{"formula": "rhombohedral InGaO3", "sg": "No. 155", "case": "Zn_In, with 12.5% zinc", "xc": "LDA", "calculated widest DOS gap near the Fermi level EF [eV]": 1.585, "calculated energy gap between occupied and unoccupied states [eV]": 0.000, "experimental value": "undoped InGaO3 (β-Ga2O3 type, C2/m): band gap 3.3 eV (approximate)"}
{"formula": "trigonal InGa2As3", "sg": "No. 156", "case": "Ga_As^0 (next to 1 Ga and 3 In), 24-site supercell, all Δμ = 0 relative to the elemental phases", "xc": "PET-OMAD-S+D3(BJ) (machine-learned potential)", "formation energy [eV]": 1.58}
{"formula": "6R-PbI2", "sg": "No. 166", "case": "sheet, 1 layer thick", "xc": "r2SCAN+D3(BJ)", "E_vac − E_VBM [eV]": 6.61}
{"formula": "PbSe", "sg": "Cmcm", "case": "sheet, 2 layers", "xc": "LDA", "E_vac − E_VBM [eV]": 4.71}
{"formula": "monoclinic HfZrN2(010) surface", "sg": "No. 12", "case": "6.5 Å thick film", "xc": "PBE", "work function φ [eV]": 3.27}
{"formula": "hexagonal ZrO", "xc": "PBE", "DOS near EF (about ±0.4 eV) [states/eV per atom]": 0.095}
{"formula": "CrB", "sg": "Cmcm", "case": "(001) surface, 5.8 Å film", "xc": "LDA", "remark": "doubtful", "DOS near EF (about ±0.2 eV) [states/eV per atom]": 0.945}
{"formula": "Na2ClBr", "sg": "R-3m", "case": "(11-20) surface, 11.9 Å film", "xc": "HSE06@PBE", "calculated energy band gap [eV]": 5.26}
{"formula": "cubic Fe(001) surface", "sg": "No. 225", "case": "3.4 Å thick film", "xc": "PBEsol", "remark": "doubtful", "surface energy σ [J/m^2]": 3.67, "experimental value": "Fe (Im-3m): mean surface energy 2.1 J/m² (generally measured just below the melting point)"}
{"formula": "rhombohedral CdBe4S3Se2(11-20) surface", "sg": "No. 160", "case": "3.6 Å thick film", "xc": "PBEsol", "surface energy σ [J/m^2]": 0.36}
{"formula": "monoclinic Li2CrO3(010) surface", "sg": "No. 9", "case": "4.2 Å thick film", "xc": "PBE", "mean nearest-neighbour (NN) spacing [Å]": 1.782, "slab thickness between the outermost nuclei [Å]": 4.034, "minimum interatomic distance [Å]": 1.688}
{"formula": "orthorhombic HfSnSiGeO8", "sg": "No. 44", "xc": "HSEsol", "calculated energy band gap [eV]": 3.37}
{"formula": "monoclinic HfZrSe2Te2", "sg": "No. 6", "case": "sheet, 1 layer thick", "xc": "PBE+D3(BJ)", "mean nearest-neighbour (NN) spacing [Å]": 2.737, "height difference Δz between the highest and lowest atoms [Å]": 3.395, "a-axis length [Å]": 3.824, "cell parameter along the b axis [Å]": 6.614}
{"formula": "monoclinic LaYSc2O6(010) surface", "sg": "No. 8", "case": "6.8 Å thick film", "xc": "LDA", "surface energy σ [J/m^2]": 1.39}
{"formula": "PtAg", "sg": "P-6m2", "case": "(11-20) surface, 8.4 Å film", "xc": "PBE", "mean nearest-neighbour (NN) spacing [Å]": 2.709, "slab thickness between the outermost nuclei [Å]": 7.282, "minimum interatomic distance [Å]": 2.603}
{"formula": "CdZnO2", "sg": "R3m", "case": "(11-20) surface, 8.3 Å film", "xc": "PBEsol", "electron affinity χ [eV]": 4.87}